Calculated properties

TiV5W6 in Immm was studied in DFT-r2SCAN, where its imaginary part of the interband dielectric function at 3 eV equals 21 and its imaginary part of the interband dielectric function at 5 eV equals 23.

C11H13NO3S in P-1 was studied in r2SCAN+rVV10, where its principal component of the electric field gradient at the nitrogen site equals -9.18 ×10²¹ V/m², its asymmetry parameter of the electric field gradient at N equals 0.19, its absolute value of the nuclear quadrupole coupling constant of nitrogen equals 4.54 MHz, its highest N NQR frequency equals 3.62 MHz, its principal component of the electric field gradient at the sulfur site equals 5.81 ×10²¹ V/m² and its asymmetry parameter of the electric field gradient at S equals 0.12.

Sr<sub>2</sub>HfVO<sub>6</sub> in C2/m was studied in r2SCAN+U, where its absolute value of the nuclear quadrupole coupling constant of hafnium equals 704 MHz, its highest Hf NQR frequency equals 150 MHz, its principal component of the electric field gradient at the vanadium site equals 5.89 ×10²¹ V/m², its asymmetry parameter of the electric field gradient at V equals 0.16, its absolute value of the nuclear quadrupole coupling constant of vanadium equals 7.41 MHz and its highest V NQR frequency equals 1.58 MHz.

InAlS<sub>3</sub> in P2<sub>1</sub>/m was studied in r2SCAN+rVV10, where its valence band DOS mass equals 4.0 m_e, its effective density of states in the valence band at 300 K equals 2e+20 per cm³ and its energy separation ΔE to the next valence band equals 0.01 eV.